DFT results

LDA gives TiV4Pt3 (Cmmm, no. 65) (remark: doubtful: it includes the strain energy of another functional's geometry) a heat of formation of -0.4 eV per atom.
HSE06 predicts that Ag2In5 (C2/m) has a heat of formation of 0.0 eV per atom.
LDA gives Cs4Ag2PBi (Amm2, no. 38) a heat of formation of -0.4 eV per atom.
r²SCAN gives InGa6As3Sb4 (R3m, no. 160) a heat of formation of -0.3 eV per atom.
LDA gives C2H7N3O2 (P-1) (remark: doubtful: it includes the strain energy of another functional's geometry) a heat of formation of -0.5 eV per atom.
PBEsol gives Ti4RuRh (P4/mmm, no. 123) a heat of formation of -0.6 eV per atom.
LDA predicts that Ba3CaRu2Se9 (P-3m1, no. 164) (remark: doubtful: it includes the strain energy of another functional's geometry) has a heat of formation of -0.9 eV per atom.
rev-vdW-DF2 gives PdSnS2Te (C2/m, no. 12) a heat of formation of -0.3 eV per atom.
vdW-DF3-opt1 predicts that ZrTi3Si3Ge (Pm, no. 6) (remark: doubtful: it includes the strain energy of another functional's geometry) has a heat of formation of -0.8 eV per atom.
r2SCAN+rVV10 predicts that SrTl2As2 (R-3m, no. 166) (remark: doubtful: it includes the strain energy of another functional's geometry) has a heat of formation of -0.5 eV per atom.
PBEsol predicts that BaLi4Bi2 (R-3m, no. 166) has a heat of formation of -0.7 eV per atom.
MACE-MPA-0+D3(BJ) (machine-learned potential) predicts that CsRbLi2SiO4 (P-1, no. 2) has a heat of formation of -2.4 eV per atom.